Within r²SCAN, Al2GaAu4Y (R-3m) is found to have a bare intraband plasma frequency ħω_p of 5.60 eV, a minimum unscreened plasma energy over polarizations of 3.19 eV, a lowest plasmon energy ħω_pl of 13.31 eV, a plasmonic quality factor −ε_1/ε_2 at 633 nm of 0.21, a total solar absorptance of an opaque surface of 33 % and a VLT (10 nm film) of 17 %.
Within r²SCAN, IrNi2Ta2 (P4/mbm) is found to have a bare intraband plasma frequency ħω_p of 3.45 eV, a minimum unscreened plasma energy over polarizations of 2.53 eV, a lowest plasmon energy ħω_pl of 20.51 eV, a total solar absorptance of an opaque surface of 46 %, a VLT (10 nm film) of 20 % and a width of the hyperbolic region of 0.00 eV.
Within r²SCAN, Al4Rh2Sc5 (Pbam) is found to have a bare intraband plasma frequency ħω_p of 2.82 eV, a minimum unscreened plasma energy over polarizations of 2.06 eV, a lowest plasmon energy ħω_pl of 13.88 eV, a plasmonic quality factor −ε_1/ε_2 at 633 nm of 0.00, a total solar absorptance of an opaque surface of 41 % and a VLT (10 nm film) of 25 %.
Within r2SCAN+rVV10, NiSbTe3 (C2/m) is found to have a bare intraband plasma frequency ħω_p of 2.75 eV, a minimum unscreened plasma energy over polarizations of 2.15 eV, a lowest plasmon energy ħω_pl of 17.17 eV, a total solar absorptance of an opaque surface of 41 %, a VLT (10 nm film) of 20 % and a width of the hyperbolic region of 0.00 eV.